compound & space group & case & theory & remark & electron affinity (EA) [eV] \\
\hline
VCrP2Se8 & C2, No. 5 & 2D sheet, 1 layer & HSE06 & doubtful: this k-mesh is coarse for a metal & 4.69 \\
PbBr2 & - & 2D sheet & HSE06 & - & 4.04 \\
Sn2S3Se & Pmn21 & sheet, 1 layer & HSE06@PBE & doubtful & 4.95 \\
ScCuTe2 & P3m1, No. 156 & (11-20) surface, 6.3 Å film & PBE & - & 4.38 \\
Hf2SnS6 & - & 2D sheet & LAK & - & 5.30 \\
MgCdZnO3 & P3m1, No. 156 & (11-20) surface, 7.9 Å film & LDA & - & 4.72 \\
NaSnP & P63mc, No. 186 & (11-20) surface, 7.7 Å film & HSE06@PBE & - & 2.36 \\
Mg4ZnO5 & Immm, No. 71 & (001) surface, 22.4 Å film & PBEsol & - & 2.73 \\